Calculated properties

We ran PBEsol on D019 WIr3(10-11) surface (thickness t = 9.7 Å) and found that its work function φ is 5.02 eV.